According to LAK on r²SCAN geometries, an O atom (bonded to 3 In and 1 Zn; 3.01 Å from the defect) at an O vacancy (charge 0; the missing O was bonded to 2 In and 1 Zn; nearest metals In at 2.0 Å, In at 2.1 Å, Zn at 2.6 Å, Zn at 2.8 Å and Zn at 3.4 Å) in amorphous In-Zn-O with In:Zn = 1:3 (remark: such values missed their lab check; a learned potential made the glass; it may ionize in a larger cell) has a ¹⁷O C_Q of -1.63 MHz. At the LAK on r²SCAN geometries level, an O atom (bonded to 3 In; 3.00 Å from the defect) at an O vacancy with one H 2.3 Å away (charge -1; as H on metal; the missing O was bonded to 3 In; the metals nearest to the vacant site are In at 1.3 Å, In at 2.0 Å, In at 2.5 Å, In at 3.7 Å and In at 3.8 Å) in amorphous In-Ga-O with In:Ga = 3:1 (remark: such values missed their lab check; a learned potential made the glass; the structure isn't a minimum in HSE06; it may ionize in a larger cell; metals trap two of the electrons, and in HSE06 such forms are almost never as stable as charge +1) shows a ¹⁷O C_Q of 5.29 MHz. At the HSE06 on r²SCAN geometries level, an O atom (bonded to 3 Ga at 1.87 to 1.92 Å) in amorphous 2:3:1 indium-gallium-zinc oxide (defect-free, quenched sample 8) (remark: such values missed their lab check; a learned potential made the glass) shows a ¹⁷O C_Q of 5.74 MHz. At the r2SCAN meta-GGA level, an O atom (neighbours In at 2.02 Å (which has 5 O), In at 2.05 Å (5 O), Zn at 2.09 Å (5 O), Zn at 2.33 Å (5 O); 2.54 Å from the defect) at an O vacancy (charge +2; the missing O was bonded to 3 In and 1 Zn; nearest metals Zn at 1.8 Å, In at 2.5 Å, In at 2.7 Å, In at 2.7 Å and Zn at 3.0 Å) in amorphous In-Zn-O with In:Zn = 1:1 (remark: such values missed their lab check; a learned potential made the glass; includes a lasting rearrangement of the glass) shows a ¹⁷O C_Q of 2.77 MHz and an EFG tensor asymmetry of 0.64. According to r2SCAN meta-GGA, an O atom (bonded to 2 In, 1 Ga and 1 Zn; 2.47 Å from the defect) at interstitial H (charge +1; as a hydroxyl; nearest metals Ga at 2.4 Å, Ga at 2.6 Å, Ga at 2.6 Å, In at 2.6 Å and In at 2.9 Å) in amorphous 3:2:1 indium-gallium-zinc oxide (remark: such values missed their lab check; a learned potential made the glass) has a ¹⁷O C_Q of 2.81 MHz and an EFG tensor asymmetry of 0.84. According to HSE06 on r²SCAN geometries, an O atom (bonded to 1 Ga and 3 Zn; 3.26 Å from the defect) at interstitial H (charge -1; as H on metal; nearest metals Zn at 1.6 Å, Ga at 2.6 Å, Zn at 2.7 Å, Zn at 3.0 Å and Ga at 3.0 Å) in amorphous Ga-Zn-O with Ga:Zn = 1:5 (remark: such values missed their lab check; a learned potential made the glass; usually not the lowest form at this charge; includes a lasting rearrangement of the glass) has a ¹⁷O C_Q of 2.77 MHz. According to r2SCAN meta-GGA, an O atom (bonded to 1 In and 2 Ga; 3.67 Å from the defect) at an O vacancy holding one H (charge +1; as H on metal; the missing O was bonded to 3 Ga; nearest metals Ga at 2.0 Å, Ga at 2.1 Å, Ga at 2.2 Å, In at 3.5 Å and In at 3.7 Å) in amorphous In-Ga-O with In:Ga = 1:5 (remark: such values missed their lab check; a learned potential made the glass) has a ¹⁷O C_Q of 5.40 MHz and an EFG tensor asymmetry of 0.17. According to LAK on r²SCAN geometries, an O atom (bonded to 1 In and 2 Zn; 3.27 Å from the defect) at an O vacancy (charge +2; the missing O was bonded to 2 In, 1 Ga and 1 Zn; nearest metals Zn at 2.2 Å, In at 2.3 Å, In at 2.3 Å, Ga at 2.9 Å and Ga at 3.2 Å) in amorphous 1:3:2 indium-gallium-zinc oxide (remark: such values missed their lab check; a learned potential made the glass) has a ¹⁷O C_Q of 5.50 MHz. At the LAK on r²SCAN geometries level, an O atom (bonded to 2 In and 1 Ga; 2.86 Å from the defect) at an O vacancy with two H 2.2 and 4.7 Å away (charge +2; as one H on metal and a hydroxyl; the missing O was bonded to 2 In, 1 Ga and 1 Zn; the metals nearest to the vacant site are Zn at 2.0 Å, Ga at 2.1 Å, In at 2.5 Å, In at 2.9 Å and Ga at 3.2 Å) in amorphous 1:2:1 indium-gallium-zinc oxide (remark: such values missed their lab check; a learned potential made the glass) shows a ¹⁷O C_Q of 4.42 MHz. According to r2SCAN meta-GGA, an O atom (bonded to 3 In and 1 Ga; 3.41 Å from the defect) at an O vacancy holding two H (charge +2; as one H on metal and a hydroxyl; the missing O was bonded to 2 In and 2 Ga; nearest metals Ga at 2.0 Å, In at 2.3 Å, Ga at 2.3 Å, In at 3.0 Å and In at 3.3 Å) in amorphous In-Ga-O with In:Ga = 1:1 (remark: such values missed their lab check; a learned potential made the glass) has a ¹⁷O C_Q of 2.24 MHz and an EFG tensor asymmetry of 0.64. At the HSE06 on r²SCAN geometries level, an O atom (bonded to 4 Ga at 1.90 to 2.15 Å) in amorphous In-Ga-O with In:Ga = 2:1 (defect-free, quenched sample 4) (remark: such values missed their lab check; a learned potential made the glass) shows a ¹⁷O C_Q of 1.59 MHz. According to LAK on r²SCAN geometries, an O atom (bonded to 3 In and 1 Zn; to 2 In and 1 Zn without the defect; 2.75 Å from the defect) at an O vacancy with one H 3.7 Å away (charge +1; as H on metal; the missing O was bonded to 3 In and 1 Zn; the metals nearest to the vacant site are Zn at 1.6 Å, In at 2.1 Å, In at 2.6 Å, Zn at 3.0 Å and In at 3.0 Å) in amorphous In-Ga-Zn oxide (In:Ga:Zn = 5:1:3) (remark: such values missed their lab check; a learned potential made the glass) has a ¹⁷O C_Q of -2.09 MHz. At the LAK on r²SCAN geometries level, an O atom (bonded to 2 In, 1 Ga and 1 Zn; 3.85 Å from the defect) at interstitial H (charge -1; as H on metal; nearest metals Zn at 1.6 Å, Zn at 1.8 Å, Ga at 2.5 Å, Zn at 3.1 Å and In at 3.2 Å) in amorphous 1:3:6 indium-gallium-zinc oxide (remark: such values missed their lab check; a learned potential made the glass; usually not the lowest form at this charge) shows a ¹⁷O C_Q of 2.36 MHz. At the HSE06 on r²SCAN geometries level, an O atom (bonded to 2 In and 2 Zn; 3.49 Å from the defect) at an O vacancy holding one H (charge -1; as H on metal; the missing O was bonded to 1 In and 3 Zn; nearest metals In at 1.6 Å, Zn at 2.0 Å, Zn at 2.0 Å, Zn at 2.2 Å and Zn at 3.1 Å) in amorphous 2:1:3 indium-gallium-zinc oxide (remark: such values missed their lab check; a learned potential made the glass; it may ionize in a larger cell; metals trap two of the electrons, and in HSE06 such forms are almost never as stable as charge +1) shows a ¹⁷O C_Q of 4.34 MHz. According to r2SCAN meta-GGA, an O atom (bonded to 3 Ga; 2.99 Å from the defect) at an O vacancy (charge 0; the missing O was bonded to 3 Ga; nearest metals Ga at 1.4 Å, Ga at 1.8 Å, Ga at 2.2 Å, Ga at 2.8 Å and Ga at 3.0 Å) in amorphous-phase Ga$_{2}$O$_{3}$ (remark: such values missed their lab check; a learned potential made the glass) has a ¹⁷O C_Q of 4.51 MHz and an EFG tensor asymmetry of 0.51. According to r2SCAN meta-GGA, an O atom (bonded to 3 Ga; to 3 Ga and 1 Zn without the defect; 3.55 Å from the defect) at an O vacancy holding one H (charge +1; as H on metal; the missing O was bonded to 1 In, 1 Ga and 2 Zn; nearest metals Zn at 1.9 Å, Zn at 1.9 Å, In at 2.2 Å, Ga at 2.5 Å and Ga at 3.6 Å) in amorphous 1:4:1 indium-gallium-zinc oxide (remark: such values missed their lab check; a learned potential made the glass) has a ¹⁷O C_Q of 5.17 MHz and an EFG tensor asymmetry of 0.70.